Simulation summary

Formula	Space group	Method	Remark	ΔE_f [eV per atom]	expt.
Ag2AlBSe4	I-4	PBEsol	-	-0.3	-
TiIr₂In	I4/mmm, #139	HSE06	-	-0.8	-
MgHg2ZnS4	R3m	r²SCAN+D3(BJ)+SOC	doubtful: it includes the strain energy of another functional's geometry	-0.8	-
Ta₂NbWC₄	R3m, #160	N12	doubtful: it includes the strain energy of another functional's geometry	-0.5	-
Mn₆Si₃Ge	R3m, #160	r2SCAN	-	-0.1	-
CdSiP2	I-42d	r2SCAN	-	-0.3	formation enthalpy -108.8 kJ/mol, or -0.2819 eV/atom
Hf₄Fe₂PdPtSb₄	I4̄, #82	r²SCAN+rVV10	-	-0.7	-
CaAl₂Te₄	P4/nbm, #125	r²SCAN+D4	doubtful: it includes the strain energy of another functional's geometry	-0.9	-